Computed values

formula; space group; method; min. optical phonon freq. at Γ (DFT-r2SCAN, neg. if imag.) [1/cm]; r2SCAN maximum zone-center phonon frequency without the nonanalytic correction [1/cm]; lowest cell-doubling phonon frequency (r2SCAN, negative if imaginary) [1/cm]; max. imag. phonon freq. (r2SCAN, listed as negative, 0 if none) [1/cm]; max. phonon freq. (r2SCAN) [1/cm]
SrLa5Ga5HfO18; P3; r2SCAN, harmonic; -26; 806; 31; -26; 809